An O atom (neighbours Ga at 1.80 Å (which has 4 O), Zn at 1.96 Å (4 O), Zn at 2.00 Å (4 O)) in a-In–Ga–Zn–O with cation ratio In:Ga:Zn = 1:3:2 (defect-free, melt-quenched sample 4, broadened by 1 eV, energy scale aligned to the experimental peak of ZnO) was studied in r2SCAN with half a core hole (remark: not checked against measurements; a learned potential made the glass), where its O K-edge absorption cross section at the 1st of 2 peaks equals 1.41 Mb and its oxygen K-edge photoabsorption cross section at peak 2 of 2 equals 0.68 Mb.

An O atom (neighbours Ga at 1.92 Å (which has 5 O), Ga at 2.05 Å (5 O), In at 2.40 Å (7 O), In at 2.44 Å (6 O)) in amorphous In-Ga-Zn oxide (In:Ga:Zn = 2:1:2) (defect-free, quenched sample 1, 1 eV broadening, energy scale calibrated to ZnO's measured peak) was studied in r2SCAN with half a core hole (remark: not checked against measurements; a learned potential made the glass), where its O K-edge absorption cross section at the 1st of 2 peaks equals 1.05 Mb and its oxygen K-edge photoabsorption cross section at peak 2 of 2 equals 1.06 Mb.

An O atom (neighbours In at 2.13 Å (which has 5 O), In at 2.15 Å (6 O), In at 2.19 Å (5 O), Zn at 2.24 Å (4 O)) in a-In–Ga–Zn–O with cation ratio In:Ga:Zn = 10:1:1 (defect-free, melt-quenched sample 2, broadened by 1 eV, energy scale aligned to the experimental peak of ZnO) was studied in LAK with a full core hole on r2SCAN geometries (remark: not checked against measurements; a learned potential made the glass), where its O K-edge absorption cross section at the 1st of 3 peaks equals 1.10 Mb, its oxygen K-edge photoabsorption cross section at peak 2 of 3 equals 0.71 Mb and its σ$_{abs}$ at the 3rd of 3 O K-edge peaks equals 0.34 Mb.

Within LAK with a full core hole on r2SCAN geometries, an O atom (neighbours Zn at 2.04 Å (which has 4 O), In at 2.08 Å (5 O), Zn at 2.09 Å (4 O), In at 2.11 Å (5 O); 2.75 Å from the defect) at an O vacancy (charge 0; the missing O was bonded to 2 In and 1 Zn; nearest metals Zn at 1.7 Å, In at 1.8 Å, In at 2.2 Å, Zn at 2.7 Å and Zn at 3.1 Å) in amorphous InGaZnO$_{4}$ (a-InGaZnO$_{4}$) (broadening width 1 eV, energies corrected to reproduce the experimental peak in ZnO) (remark: not checked against measurements; a learned potential made the glass) is found to have an O K-edge absorption cross section at the 1st of 3 peaks of 0.56 Mb, an oxygen K-edge photoabsorption cross section at peak 2 of 3 of 0.99 Mb and a σ$_{abs}$ at the 3rd of 3 O K-edge peaks of 0.79 Mb.